- A-La2O3, Ni atom occupying a La lattice site, N↑ − N↓ equivalent to 2 μB at q = -1 and 1 μB at q = -2, higher-lying local minimum at q = -1: HISS (remark: it has rearranged away from the named sites; this method missed its lab check) trap level Et − Ev (-/2-) 3.83 eV, trap depth Ec − Et (-/2-) 2.06 eV
- rhombohedral BaTiO3 (R3m), Sc on Ba's site: DD-RSH-CAM (remark: less sure for a partly filled d or f shell; this method missed its lab check) trap level Et − Ev (+/0) 3.85 eV, trap depth Ec − Et (+/0) 1.34 eV
- N on O's site in amorphous Ga-Zn oxide (Ga:Zn = 1:2), at an O site originally bonded to Ga at 1.86 Å, Ga at 1.88 Å, Zn at 1.96 Å: r2SCAN (remark: a learned potential made the glass; not checked against measurements, and a related check on crystals missed; one site in one model) trap level Et − Ev (+/-) 0.41 eV
- Si2CN4 (Aea2), Er on C's site: HSE06 (remark: the carriers may be the host's own; a charge may not be stable; the host's gap may be too narrow; not checked against measurements; 4f levels left out) trap level Et − Ev (-/2-) 4.44 eV, trap depth Ec − Et (-/2-) 1.34 eV
- F-on-Se substitutional defect in suspended monolayer 2H-WSe2 subjected to 4% equibiaxial tension: r2SCAN+rVV10+SOC (remark: such values missed their lab check) trap level Et − Ev (+/0) 0.28 eV, trap depth Ec − Et (+/0) 0.68 eV, position of the +1/0 defect transition level relative to E_vac -4.98 eV
- zinc-blende GaAs (F-43m), Si on Ga's site next to a vacancy of As, in its lowest form at each charge: r2SCAN (remark: the pair may not be bound) trap level Et − Ev (2+/0) 0.31 eV, dε(+2/0)/dP, referenced to the VBM -65 meV/GPa, d(EC − ET)/dp, +2/0 level 176 meV/GPa
- Dy2O3 (Ia-3), Au on Dy's site, on the 24d site with 6 O neighbours at a mean 2.28 Å: r2SCAN with HSE06 band edges + a polaron self-interaction correction (remark: spin-orbit coupling matters here, and is left out; less sure for a partly filled d or f shell; may be too deep; a charge may not be stable; the host's gap may be too narrow) trap level Et − Ev (+/0) 1.38 eV, trap depth Ec − Et (+/0) 4.07 eV
- cubic ordered Ga0.75Al0.25P (P-43m, #215), Mn atom occupying an Al lattice site, atomically ordered alloy: r2SCAN with HSE06 band edges (remark: less sure for a partly filled d or f shell; this method missed its lab check) trap level Et − Ev (+/0) 0.30 eV, trap depth Ec − Et (+/0) 1.98 eV, trap level Et − Ev (0/-) 0.70 eV, trap depth Ec − Et (0/-) 1.59 eV
- MgO (Fm-3m), N on O's site, net spin 1 μB at charge +2 and 2 μB at charge +1: r2SCAN (remark: one charge is never the lowest (negative U); one charge would lose its carrier to a band; this method missed its lab check) trap level Et − Ev (2+/+) -1.02 eV, trap depth Ec − Et (2+/+) 6.71 eV
- alpha-Al2O3 (R-3c), N on O's site next to Si on Al's site, in its lowest form at each charge: DD-r2SCAN (remark: not checked against measurements) trap level Et − Ev (0/2-) 8.68 eV, dε(0/-2)/dP, referenced to the VBM 41 meV/GPa, d(EC − ET)/dp, 0/-2 level 10 meV/GPa
- an adatom of Pt on free-standing monolayer 1T-ZrSe2: dielectric-dependent range-separated hybrid r2SCAN (remark: depends on the cell's size; a charge is only barely stable; such values missed their lab check) trap level Et − Ev (-/2-) 1.79 eV, trap depth Ec − Et (-/2-) 0.04 eV, position of the -1/-2 defect transition level relative to E_vac -4.71 eV
- monoclinic Al7BN8 (Cm, #8), Au atom occupying a B lattice site, atomically ordered alloy: r2SCAN with HSE06 band edges (remark: spin-orbit coupling matters here, and is left out; less sure for a partly filled d or f shell; the host's gap may be too narrow) trap level Et − Ev (-/2-) 2.54 eV, trap depth Ec − Et (-/2-) 2.54 eV
- cubic ordered AlSb0.125As0.875 (F-43m, #216), Sr atom occupying an Al lattice site, site 16e of an ordered alloy, 4 As neighbours, ⟨d⟩ = 2.48 Å: HSE06 (remark: may be too deep; not checked against measurements) trap level Et − Ev (0/-) 0.36 eV, trap depth Ec − Et (0/-) 1.31 eV
- t-O2Zr, Er atom occupying a Zr lattice site: DD-RSH-CAM (remark: this method missed its lab check; 4f levels left out) trap level Et − Ev (+/-) 2.16 eV, trap depth Ec − Et (+/-) 4.48 eV
- cubic ordered AlSb0.75As0.25 (P-43m, #215), Se atom occupying an As lattice site, atomically ordered alloy: HSE06 + a hydrogenic model with r2SCAN's band mass (remark: spin-orbit coupling matters here, and is left out; this method missed its lab check) trap level Et − Ev (+/0) 1.40 eV, trap depth Ec − Et (+/0) 0.02 eV
- Ga7AlAs8 (F-43m), Br on As's site, an ordered alloy, on the 16e site with 4 Ga neighbours at a mean 2.46 Å: DD-RSH-CAM (remark: spin-orbit coupling matters here, and is left out; a less sure level; may be too deep) trap level Et − Ev (2+/+) 1.36 eV, trap depth Ec − Et (2+/+) 0.35 eV
- InSb, I atom occupying a Sb lattice site: HSE06 + a hydrogenic model with r2SCAN's band mass (remark: an unsure finite-size correction; spin-orbit coupling matters here, and is left out; this method missed its lab check) trap level Et − Ev (2+/+) 0.36 eV, trap depth Ec − Et (2+/+) 0.00 eV, trap level Et − Ev (+/0) 0.36 eV, trap depth Ec − Et (+/0) 0.00 eV
- cubic ordered Mg0.25Zn0.75Se (P-43m, #215), Hf atom occupying a Mg lattice site, atomically ordered alloy: DD-RSH-CAM (remark: spin-orbit coupling matters here, and is left out; less sure for a partly filled d or f shell) trap level Et − Ev (2+/+) 2.21 eV, trap depth Ec − Et (2+/+) 1.16 eV, trap level Et − Ev (+/0) 3.20 eV, trap depth Ec − Et (+/0) 0.17 eV
- α-N4Si3 (P31c, #159), Al in an interstitial position: r2SCAN with HSE06 band edges (remark: a lower state may be missing; a charge may not be stable; an unsure finite-size correction; the carriers may be the host's own; the host's gap may be too narrow) trap level Et − Ev (3-/5-) 5.98 eV, trap depth Ec − Et (3-/5-) 0.15 eV
- HfZrO4 (Pc), Fe on Hf's site, net spin 6 μB at charge 0 and 5 μB at charge -1: DD-r2SCAN (remark: the same atoms are lower as another defect; the spin is unsure) trap level Et − Ev (0/-) 1.29 eV, trap depth Ec − Et (0/-) 5.04 eV
- cubic ordered ZnSe0.25S0.75 (P-43m, #215), Pt atom occupying a Zn lattice site, atomically ordered alloy: r2SCAN with HSE06 band edges (remark: spin-orbit coupling matters here, and is left out; less sure for a partly filled d or f shell; the host's gap may be too narrow) trap level Et − Ev (+/0) 0.82 eV, trap depth Ec − Et (+/0) 2.21 eV, trap level Et − Ev (0/-) 1.78 eV, trap depth Ec − Et (0/-) 1.25 eV, trap level Et − Ev (-/2-) 2.60 eV, trap depth Ec − Et (-/2-) 0.43 eV
- rutile GeO2 (P42/mnm), Al on Ge's site next to a vacancy of O, in its lowest form at each charge: HSE06 (remark: its two charges lie on unlike sites or axes; not checked against measurements) trap level Et − Ev (+/-) 2.96 eV, dε(+1/-1)/dP, referenced to the VBM 2 meV/GPa, d(EC − ET)/dp, +1/-1 level 51 meV/GPa
- rutile (O2Ti), Mg atom occupying a Ti lattice site, overall spin moment 1 μB when the defect charge is -1, 0 μB when it is -2: DD-r2SCAN (remark: one charge is never the lowest (negative U); depends on the cell's size; the host itself traps this carrier about as well) trap level Et − Ev (-/2-) 0.38 eV, trap depth Ec − Et (-/2-) 3.09 eV
- wurtzite AlN (P63mc), As on Al's site, net spin 1 μB at charge -3 and 0 μB at charge -4: HISS (remark: one charge is never the lowest (negative U); an unsure charge correction; this method missed its lab check) trap level Et − Ev (3-/4-) 6.02 eV, trap depth Ec − Et (3-/4-) 0.60 eV